Computed values

At the DFT-r2SCAN level, hexagonal NaHf₄P₅ (P6₃/mmc) shows an average volume per atom of 19.2 Å3/atom.